[rev-vdW-DF2] Si(CH3)(OC(CH3)(CHC(CH3)(O))) adsorbed on Mo(110): shortest Si-Mo distance (adsorbate Si, surface Mo) = 2.46 Å, shortest O-Mo distance (adsorbate O, surface Mo) = 2.11 Å, shortest C-Mo distance (adsorbate C, surface Mo) = 2.22 Å, intra-adsorbate C–Si bond length = 1.88 Å, intra-adsorbate Si–O bond length = 1.90 Å, longest oxygen-carbon bond length in the adsorbate = 1.47 Å